First-principles data

monoclinic ZrO2 (P21/c), Ge on Zr's site next to Ta on Zr's site, charge 0, spin 1/2, about C1 symmetry, nucleus: O with 1 Ta at 2.07 Å and 2 Zr at 2.12 to 2.20 Å, 2.61 Å from the atom with the most spin; HSE (remark: this charge is never the stable one); principal ¹⁷O hyperfine value (smallest in size): -42.3 MHz; principal ¹⁷O hyperfine value (middle in size): -42.4 MHz; principal ¹⁷O hyperfine value (largest in size): -64.4 MHz; core-polarization part of the isotropic ¹⁷O hyperfine coupling: 5.37 MHz
alpha-aluminum(III) oxide, Y_Al–Ge_Al pair, charge 0, spin 1/2, about C3 symmetry, nucleus: O with 2 Al at 1.83 to 1.85 Å, 1 Ge at 2.12 Å and 1 Y at 2.27 Å, 2.12 Å from the atom with the most spin, mean of 3 alike; HSE (remark: this charge is never the stable one); principal ¹⁷O hyperfine value (smallest in size): -58.4 MHz; principal ¹⁷O hyperfine value (middle in size): -58.5 MHz; principal ¹⁷O hyperfine value (largest in size): -92.4 MHz; core-polarization part of the isotropic ¹⁷O hyperfine coupling: 8.19 MHz
wurtzite aluminium nitride, O_N–Ge_Al pair, charge -1, spin 1/2, about C1 symmetry, nucleus: O with 3 Al at 1.77 to 1.84 Å, part of the defect, 2.59 Å from the atom with the most spin; HSE (remark: this charge is never the stable one); principal ¹⁷O hyperfine value (smallest in size): -3.63 MHz; principal ¹⁷O hyperfine value (middle in size): 6.97 MHz; principal ¹⁷O hyperfine value (largest in size): 7.72 MHz; core-polarization part of the isotropic ¹⁷O hyperfine coupling: 2.37 MHz
beta-Ga2O3 (C2/m), Te on O's site, charge +1, spin 1/2, on the O site with 3 Ga at a mean 1.91 Å, about Cs symmetry, nucleus: O with 4 Ga at 1.87 to 2.14 Å, 3.09 Å from the atom with the most spin; HSE (remark: this charge is never the stable one); principal ¹⁷O hyperfine value (smallest in size): -10.5 MHz; principal ¹⁷O hyperfine value (middle in size): -10.9 MHz; principal ¹⁷O hyperfine value (largest in size): -21.6 MHz; core-polarization part of the isotropic ¹⁷O hyperfine coupling: 2.65 MHz
monoclinic hafnium(IV) oxide (P21/c), V_Hf–S_O pair, charge -1, spin 1/2, on the O site with 3 Hf at a mean 2.08 Å, about C1 symmetry, nucleus: O with 3 Hf at 2.03 to 2.18 Å, 5.01 Å from the atom with the most spin; HSE (remark: this charge is never the stable one); principal ¹⁷O hyperfine value (smallest in size): -0.89 MHz; principal ¹⁷O hyperfine value (middle in size): -0.96 MHz; principal ¹⁷O hyperfine value (largest in size): -5.66 MHz; core-polarization part of the isotropic ¹⁷O hyperfine coupling: 1.21 MHz
ZrSiO4 (I41/amd), La on Zr's site next to interstitial H, charge +1, spin 1/2, about C1 symmetry, nucleus: O with 1 Si at 1.68 Å, 1 Zr at 2.22 Å and 1 La at 2.58 Å, with the most spin; HSE (remark: this charge is never the stable one); principal ¹⁷O hyperfine value (smallest in size): 20.0 MHz; principal ¹⁷O hyperfine value (middle in size): 21.1 MHz; principal ¹⁷O hyperfine value (largest in size): -221 MHz; core-polarization part of the isotropic ¹⁷O hyperfine coupling: 67.9 MHz
alpha-quartz SiO2 (P3221), Ga on Si's site next to interstitial K, charge +1, spin 1/2, about C1 symmetry, nucleus: O with 2 Si at 1.60 to 1.63 Å, 2.52 Å from the atom with the most spin; HSE (remark: HSE06, which gave the structure, may spread the hole too far); principal ¹⁷O hyperfine value (smallest in size): -3.37 MHz; principal ¹⁷O hyperfine value (middle in size): -3.44 MHz; principal ¹⁷O hyperfine value (largest in size): -39.6 MHz; core-polarization part of the isotropic ¹⁷O hyperfine coupling: 9.73 MHz
hafnium zirconate (Pc), Mg_Hf–C_O pair, polar orthorhombic phase, Hf and Zr in alternate (001) planes, charge +1, spin 1/2, on the O site with 2 Hf and 1 Zr at a mean 2.11 Å, about C1 symmetry, nucleus: O with 2 Zr at 2.10 to 2.30 Å and 2 Hf at 2.13 to 2.20 Å, 2.61 Å from the atom with the most spin; HSE (remark: this charge is never the stable one); principal ¹⁷O hyperfine value (smallest in size): -8.59 MHz; principal ¹⁷O hyperfine value (middle in size): -8.69 MHz; principal ¹⁷O hyperfine value (largest in size): -19.1 MHz; core-polarization part of the isotropic ¹⁷O hyperfine coupling: 2.35 MHz